First-principles data

compound  space group  case  method  remark  substitution energy E_sub [eV]
Ca3Au2Ga7  C2/m  Y substitutional on Ca (Y_Ca) (16-fold site), 1-in-9 replacement  SevenNet-0 (machine-learned potential)  -  -0.24
Zr2Ni12Si7  P-3  Sb substitutional on Si (Sb_Si) (6-fold site), 1-in-14 replacement  OFR2  doubtful: it includes the strain energy of another functional's geometry  1.05
CaF2  Fm-3m  Ru substitutional on Ca (Ru_Ca), 1-in-8 replacement  HSE06 hybrid DFT  doubtful: the cell's symmetry or starting geometry may have kept it from a lower structure  8.33
Mg2OS  Pmmn  As substitutional on S (As_S), 1-in-8 replacement  DFT-LDA  doubtful: it includes the strain energy of another functional's geometry  3.38
SrRhGeSi2  I4mm  As substitutional on Si (As_Si), 1-in-10 replacement  r2SCAN meta-GGA  -  -0.28
PbSe2  I4/mcm  Be substituting for Pb, 1 in 8  HSE06 hybrid DFT  doubtful  0.71
cubic In2Ge2O7  -  Sr substitutional on In (Sr_In), 1-in-8 replacement  r2SCAN+rVV10  -  -0.85
TiPt2Se3Te3  P3m1  P substituting for Te (site 1 of 3), 1 in 12  r2SCAN+D3(BJ)-ATM  -  0.57
MgGeP2  I-42d  Nb substitutional on Ge (Nb_Ge), 1-in-8 replacement  DFT-LDA  doubtful: it includes the strain energy of another functional's geometry  0.51
Ca3SnF2  Cmcm  Cd substitutional on Ca (Cd_Ca) (4-fold site), 1-in-12 replacement  DFT-LDA  -  2.84
TiMo2Al8  Cm  W substitutional on Mo (W_Mo) (next to 12 Al), 1-in-10 replacement  r2SCAN meta-GGA  -  0.62
AuAgC4N4  P2/c  Se substitutional on N (Se_N) (site 2 of 2), 1-in-16 replacement  MS0  doubtful: it includes the strain energy of another functional's geometry  2.03
CuAu-type NbIr  -  Li substitutional on Nb (Li_Nb), 1-in-16 replacement  DFT (PBEsol)  -  1.24
Ba2Ru7O18  P-1  Ge substitutional on O (Ge_O) (site 3 of 9), 1-in-18 replacement  r2SCAN meta-GGA  -  2.55
Ti3C2O  C2/m  Mo substituting for Ti (site 1 of 2), 1 in 18  DFT (PBEsol)  -  2.06
LaNi2In  Pmma  Pb substitutional on In (Pb_In), 1-in-8 replacement  r2SCAN meta-GGA  -  0.20